First-principles data

Ga5Rb8H15 (space group Fd-3) was studied in r2SCAN (remark: without LO-TO splitting), where its ω_max(Γ) equals 1671 cm-1.